Ta3NbCo4Ge4 in P-43m, +1% uniaxial strain along [110], other dimensions held / MACE-MPA-0+D3(BJ) (machine-learned potential) / strain energy: 1.500 meV atom⁻¹ / longitudinal stress in uniaxial tension (+) or compression (−): 3.122 GPa
ordered LuBr₀.₅Cl₀.₅I₂ in Pm / rVV10 / Voigt–Reuss–Hill shear modulus: 7.53 GPa / VRH Young's modulus: 19.67 GPa / highest zone-center phonon frequency of the computed cell: 209.6 cm⁻¹ / formation energy referenced to the P21/m phases of LuBrI₂ and LuClI₂: 3.999 meV atom⁻¹ / νH: 0.306